Formula & Space group & Theory & Bulk modulus [GPa] \\
\hline
Ba2TiTaO6 & P4/mmm & PET-OMat-S (machine-learned potential) & 158 \\